Calculations on HfSnO4 in P4/nmm with TPSSh yield a computed band gap of 2.20 eV.

Calculations on BaMgAg2Nb2O8 in P-3 with r2SCAN meta-GGA (remark: doubtful: two programs disagree under PBEsol) yield an energy of formation of -2.44 eV/atom.